According to GGA-PBEsol, a slab cut parallel to the (100) plane of ordered In0.25Ga0.75 (~8 Å slab cut parallel to the {110} planes of the tetragonal parent structure) has a lattice constant a of 4.068 Å, a lattice constant b of 9.565 Å, a mean distance to the nearest neighbour of 2.877 Å and a height between the outermost atoms of 6.875 Å.